| Crystal | Space group | Theory | Electron band mass [m_e] |
|---|---|---|---|
| rhombohedral AuScF4 | R-3m, No. 166 | revPBE | 0.74 |